Simulation summary

[DFT (r2SCAN)] Li5Al4 (P-3m1): atomic volume = 16.0 Å3/atom